DFT results

## bromine diffusion along the Σ5 (310)[001] symmetric tilt grain boundary in fcc rhodium
DFT (r2SCAN) results
remark: this method missed its lab check
Em(Br_Rh–V_Rh) along [001]: 1.62 eV
Em(Br_Rh–V_Rh) along [1-30]: 1.61 eV
Br interstitial(cy) migration barrier along [001]: 0.92 eV
Br interstitial(cy) migration barrier along [1-30]: 0.93 eV